Computed values

When BaBi2O4 (C2/m) (at 300 K) is calculated with r²SCAN+rVV10, the phonon frequency at which cumulative κ_lat reaches 50% of the total is 41 cm^-1 and the phonon frequency at which cumulative κ_lat reaches 90% of the total is 345 cm^-1.